First-principles data

Q: What does rev-vdW-DF2 give for Mo(HBr)NBr₃(ads) on β-Mo₂N(001) (Mo/N-term.) (remark: some starts fell apart, so it may be short-lived)?
A: The shortest bond from adsorbate Mo to surface Mo is 2.85 Å, the minimum bond length from adsorbed-species bromine to surface molybdenum is 2.60 Å, the minimum bond length from adsorbed-species nitrogen to surface molybdenum is 2.04 Å, the largest Mo-Br bond length inside the adsorbate is 2.95 Å, the adsorbate Br–H bond length is 1.44 Å and the adsorbate Mo–N bond length is 1.73 Å.